GaInS2Te2Zn (P1); HSE06; computed Eg^dir: 1.949 eV
ZnSnSe3 (R-3); PBEsol; E_f: -0.38 eV per atom
Pb5S2SnTe4 (Cm); PBEsol; E_f: -0.39 eV per atom
rubidium azide (RbN3) (P4/mmm); SCAN; computed Eg^dir: 4.260 eV
gallium tantalate (GaTaO4) (Cmmm), [100] axis strained by +3%, remaining dimensions unchanged; G0W0+BSE; Eb (lowest direct exciton): 0.434 eV; refractive index at 589 nm including excitonic effects: 2.264
F2La2SeTe (Amm2); PBEsol; volume: 22.0 Å³/atom
pyrochlore scandium disilicate (Fd-3m), (111)-plane biaxial strain: -2%; r²SCAN+D3(BJ)-ATM; min. optical phonon freq. at Γ (imag. as negative): -25.77 cm^-1; direction-averaged optical dielectric constant: 4.088; long-wavelength index of refraction (isotropic average): 2.022; ne − no: 0.004 [measured: unstrained Sc2Si2O7 (thortveitite, C2/m): refractive index 1.756 (single crystal, at 589 nm, least principal value)]
AlGa2P3 (P6_3mc); PET-OMat-S (machine-learned potential); volume: 20.9 Å³/atom
LaNbO6Pb2 (I4/m); MACE-MPA-0 (machine-learned potential); volume: 15.7 Å³/atom
Ag3Cu (I4/mmm); MGGAC; average DOS within approximately ±0.2 eV of the Fermi level: 0.271 states/eV per atom; average vF: 12.88 10⁵ m/s
CuLa2Ni (Amm2); MACE-MPA-0 (machine-learned potential); isotropic shear modulus μ (Hill approximation): 13.65 GPa; Young's modulus (Voigt–Reuss–Hill average): 37.19 GPa; Poisson's ratio (Voigt–Reuss–Hill average): 0.362; longitudinal wave velocity of the polycrystalline aggregate: 3.027 km/s; polycrystalline shear wave velocity: 1.407 km/s; Debye temperature ΘD from the average sound velocity: 163.3 K
ordered Sn0.5Ge0.5O2 (I4_1md); PBEsol; highest Γ-point phonon frequency of the simulation cell: 797.0 cm^-1; energy of mixing ΔE_mix (reference states: GeO2 and SnO2, both in space group P42/mnm): 44.04 meV/atom
BaMgTe2 (R3m); PET-MAD-S 1.6 (machine-learned potential); volume: 33.9 Å³/atom
TiTaCu2Ge4 (P4mm); TPSS; average DOS within approximately ±0.2 eV of the Fermi level: 0.201 states/eV per atom
Mo2W7 (P-3m1); EAM (force field); C44: 151.5 GPa; Poisson's ratio (Voigt–Reuss–Hill average): 0.283; longitudinal wave velocity of the polycrystalline aggregate: 5.377 km/s; polycrystalline shear wave velocity: 2.957 km/s; Debye temperature ΘD from the average sound velocity: 390.4 K
AuMg3Pt2 (P4/mmm); AM05; computed electronic band gap: 0.00 eV
Cd2Cl7K3 (I4/mmm); SevenNet-0 (machine-learned potential); E_f: -1.59 eV per atom
LaCuAl2Ga (I4mm); HSE06; min. optical phonon freq. at Γ (imag. as negative): 108.4 cm^-1
Ag2CdSiTe4 (I-42m); PET-MAD-S 1.6+D3(BJ) (machine-learned potential) (remark: without LO-TO splitting); ω_max(Γ): 345 cm^-1
InO4Rb2Tl (P2/m), (010)-plane biaxial strain: +2%; r²SCAN0; computed Eg^dir: 3.503 eV
Ag4Cu3AuSb4 (I-42m); PBEsol; longitudinal wave velocity of the polycrystalline aggregate: 3.552 km/s; polycrystalline shear wave velocity: 1.398 km/s; Debye temperature ΘD from the average sound velocity: 177.3 K
Br5ClCs2Li4 (I-42m), under 1 GPa; r²SCAN0; computed electronic band gap: 7.13 eV
As2BaCuSr (Cmc2_1), shear strain of +3% between the [001] and [010] directions; PET-MAD-S 1.6 (machine-learned potential) (remark: doubtful: it relaxed to a cell whose proportions differ from the given one's by over 8%); ΔE vs. the undeformed cell: -0.508 meV/atom; shear stress: 0.276 GPa
Ge2NiSrZn (I4mm); PBEsol; volume: 18.5 Å³/atom